Computed values

HSE06+D3(BJ) run on SnMgO₂ (Aem2), neutral oxygen vacancy (V_O) (5-fold site), simulation box of 32 atoms finished: theoretical largest gap near E_F = 1.275 eV, theoretical HOMO-LUMO gap = 1.275 eV
r2SCAN+rVV10 run on CaI₂ (R3̄m), neutral calcium vacancy (V_Ca), simulation box of 36 atoms finished: M_tot per cell = 1.999 μB, maximum site-projected spin moment = 0.257 μB
AM05 run on AgPd₂Sb (Fm3̄m), (110) facet, 11.4 Å thick film (remark: doubtful: it includes the strain energy of another functional's geometry) finished: specific surface energy = 1.03 J/m²
DFT-HSE06 run on Cu₄Pd₈AlMg₁₉ (Cm) finished: density of states N(E) averaged over approximately E_F ± 0.4 eV = 0.286 states/eV per atom
DFT-PBEsol run on AlGa₂Ca₅ (Fmmm), zinc at the gallium position (Zn_Ga), 1 out of 8 finished: density of states N(E) averaged over approximately E_F ± 0.4 eV = 0.880 states/eV per atom
DFT-r2SCAN run on PtAcI, neutral platinum vacancy (V_Pt) in a sheet, simulation box of 24 atoms finished: electron affinity χ = 4.20 eV
BEEF-vdW run on Y₈P₃S₄ (C2/m), neutral interstitial hydrogen (Hᵢ), simulation box of 30 atoms finished: density of states N(E) averaged over approximately E_F ± 0.4 eV = 0.371 states/eV per atom
BLYP run on K3H2F (I4/mmm), neutral K vacancy (next to 4 F and 2 H), 30-atom cell, from the pure elements (remark: doubtful: it includes the strain energy of another functional's geometry) finished: defect formation enthalpy ΔH_f = 3.13 eV
DFT-PBEsol run on Ga₄Pt₃RhCa₂ (P4̄m2), neutral platinum vacancy (V_Pt) (4-fold site), simulation box of 30 atoms finished: density of states N(E) averaged over approximately E_F ± 0.4 eV = 0.431 states/eV per atom
DFT-PBEsol run on CoFeSi (P6̄2m) finished: lowest optical phonon frequency at Γ (imaginary shown as negative) = 157.7 1/cm
HSE06+D3(BJ) run on alpha-TcCl₃, ruthenium at the technetium position (Ru_Tc), 1 out of 6 (remark: doubtful: it includes the strain energy of another functional's geometry) finished: substitution energy E_sub = 0.22 eV
DFT-PBEsol run on Fe₂Si (P3̄m1), (112̄0) facet, 7.8 Å thick film finished: magnetic moment per atom = 0.89 Bohr magnetons per atom